When SrMgSn<sub>2</sub>O<sub>6</sub> [#137] is calculated with r2SCAN+rVV10, the magnetic moment is 0.00 μB per atom.
When La<sub>12</sub>CrMo<sub>11</sub>N<sub>36</sub> [#1] is calculated with r2SCAN, the magnetic moment is 0.00 μB per atom.
We ran r2SCAN on CsPdCu5P2 [P4/mmm] and found that its magnetic moment is 0.00 μB per atom.
We ran r2SCAN on Li<sub>2</sub>CoN [#12] and found that its magnetic moment is 0.00 μB per atom.
When ReCoP [#62] is calculated with r2SCAN, the magnetic moment is 0.32 μB per atom.
We ran r2SCAN on Li<sub>9</sub>Mg<sub>8</sub>Ni<sub>2</sub> [#65] and found that its magnetic moment is 0.00 μB per atom.
We ran r2SCAN+U on CuTiO<sub>3</sub> [#44] and found that its magnetic moment is 0.00 μB per atom.
We ran r2SCAN on YHfPt<sub>6</sub> [#166] and found that its magnetic moment is 0.00 μB per atom.
When Mg<sub>2</sub>Ta<sub>5</sub>C<sub>6</sub> [#166] is calculated with r2SCAN, the magnetic moment is 0.00 μB per atom.
When NaDyPd6O8 [Pm-3] is calculated with r2SCAN (remark: 4f moments left out), the magnetic moment is 0.00 μB per atom.
When CrPt2 [I4/mmm] is calculated with r2SCAN, the magnetic moment is 0.00 μB per atom.
We ran r2SCAN+rVV10 on CuAlSe2 [Pmc21] and found that its magnetic moment is 0.00 μB per atom.
We ran r2SCAN+rVV10 on NaBa<sub>2</sub>PI<sub>2</sub> [#164] and found that its magnetic moment is 0.00 μB per atom.
When W<sub>9</sub>FeAl [#65] is calculated with r2SCAN, the magnetic moment is 0.00 μB per atom.
When LaRuSi<sub>2</sub> [#63] is calculated with r2SCAN, the magnetic moment is 0.00 μB per atom.
When Sr<sub>5</sub>Mg<sub>24</sub>Ge<sub>18</sub> [#65] is calculated with LDA, the magnetic moment is 0.00 μB per atom.
When PdSe [#131] is calculated with HSE06, the magnetic moment is 0.00 μB per atom.
We ran r2SCAN on Mn3Pd6Bi [C2/m] and found that its magnetic moment is 0.00 μB per atom.
When Sr<sub>4</sub>ZrTi<sub>3</sub>O<sub>12</sub> [#47] is calculated with r2SCANh, the magnetic moment is 0.00 μB per atom.
We ran r2SCAN+rVV10 on BaSrGaSbO<sub>6</sub> [#216] and found that its magnetic moment is 0.00 μB per atom.
When Mg<sub>15</sub>PtHf<sub>16</sub>N<sub>32</sub> [#115] is calculated with r2SCANh, the magnetic moment is 0.00 μB per atom.
When LiSbS<sub>2</sub> [#148] is calculated with r2SCAN+D4, the magnetic moment is 0.00 μB per atom.
We ran r2SCAN on FeGa<sub>7</sub>N<sub>8</sub> [#156] and found that its magnetic moment is 0.00 μB per atom.
When Y<sub>3</sub>GaS<sub>6</sub> [#36] is calculated with r2SCAN, the magnetic moment is 0.00 μB per atom.